Simulation summary

Cr2CeSi2C (100) [P4/mmm], terminated by CeCrC over CrSi2 and, on the other side, terminated by CrSi2 over CeCrC; r2SCAN; average surface energy of the two slab faces 1.76 J/m²; tensile surface stress averaged over both faces and all in-plane directions 1.5 N/m
NiBa2O4 (101) [I4/mmm], terminated by half a layer of Ba over O; r2SCAN; average surface energy of the two slab faces 0.99 J/m²; tensile surface stress averaged over both faces and all in-plane directions 0.9 N/m
molybdenum(VI) oxide (10-1) [Pc], terminated by half a layer of O over 2 O and Mo2O and, on the other side, terminated by half a layer of O over O; r2SCAN; average surface energy of the two slab faces 0.58 J/m²; filled surface-state position with respect to the VB maximum 0.25 eV; tensile surface stress averaged over both faces and all in-plane directions -0.7 N/m
Co4FeMn3 (100) [P4/mmm], terminated by 4 Co over Mn3Fe and, on the other side, terminated by Mn3Fe over 4 Co; r2SCAN; average surface energy of the two slab faces 2.41 J/m²; tensile surface stress averaged over both faces and all in-plane directions 1.3 N/m
Zn4Ba3Si2 (20-1) [C2/m], terminated by Ba over Zn and, on the other side, terminated by Zn over Zn; r2SCAN; average surface energy of the two slab faces 0.69 J/m²; tensile surface stress averaged over both faces and all in-plane directions 0.2 N/m
CaP3 [P-1], (001) surface, ending in Ca over P and, on the other side, ending in P over 2 P; r2SCAN; average surface energy of the two slab faces 0.79 J/m²; tensile surface stress averaged over both faces and all in-plane directions 1.0 N/m
Bi2MgBa2 (021) [Cmc2_1], terminated by half a layer of BaBi over Mg and, on the other side, terminated by half a layer of BaBi over BaBi and Ba; r2SCAN+rVV10; average surface energy of the two slab faces 0.68 J/m²; tensile surface stress averaged over both faces and all in-plane directions 0.0 N/m
W3Ba2O10 (001) [C2/m], terminated by WO2 over 2 O and, on the other side, terminated by Ba over Ba and O; r2SCAN+U; average surface energy of the two slab faces 0.82 J/m²; tensile surface stress averaged over both faces and all in-plane directions 0.1 N/m
CuMn2O4 [I41/amd], (101) surface, ending in Mn over Cu and, on the other side, ending in Cu over 3 O; r2SCAN; average surface energy of the two slab faces 1.03 J/m²; tensile surface stress averaged over both faces and all in-plane directions -0.2 N/m
Sn3In3Mg2 (010) [Pmmm], terminated by half a layer of Mg2Sn2 over In3Sn; r2SCAN; average surface energy of the two slab faces 0.51 J/m²; tensile surface stress averaged over both faces and all in-plane directions 0.1 N/m
Heusler MnCo2Ge (111), terminated by half a layer of Co over Ge and, on the other side, terminated by half a layer of Co over Mn; r2SCAN; average surface energy of the two slab faces 2.34 J/m²; tensile surface stress averaged over both faces and all in-plane directions 1.2 N/m
Zr4InN3 (10-11) [P6_3/mmc], terminated by In over Zr, Zr, N, ZrN, In, N, Zr, Zr, Zr (out of ZrN), Zr, N, N, N and ZrN and, on the other side, terminated by Zr over N (out of ZrN), In, Zr, Zr, Zr, N, N, ZrN, Zr, In, N and Zr; r2SCAN; average surface energy of the two slab faces 1.88 J/m²; tensile surface stress averaged over both faces and all in-plane directions 3.2 N/m
ThCr2Si2-type Ir2HoSi2 (101), terminated by Ho over Ir and, on the other side, terminated by Ir over Si; r2SCAN; average surface energy of the two slab faces 2.28 J/m²; tensile surface stress averaged over both faces and all in-plane directions 0.9 N/m
TaRu3 [R-3m], (10-11) surface, ending in 2 Ru over 2 Ru and TaRu and, on the other side, ending in 2 Ru over TaRu; r2SCAN; average surface energy of the two slab faces 2.84 J/m²; tensile surface stress averaged over both faces and all in-plane directions 3.2 N/m
Cd4Te3S (100) [Pmm2], terminated by Cd2TeS over Cd2Te2 and, on the other side, terminated by Cd2Te2 over Cd2TeS; r2SCAN+rVV10; average surface energy of the two slab faces 0.38 J/m²; tensile surface stress averaged over both faces and all in-plane directions 0.3 N/m
BaNb2O6 [C2221], (001) surface, ending in half a plane of Ba2O2 over 3 O; r2SCAN; average surface energy of the two slab faces 0.89 J/m²; tensile surface stress averaged over both faces and all in-plane directions 0.3 N/m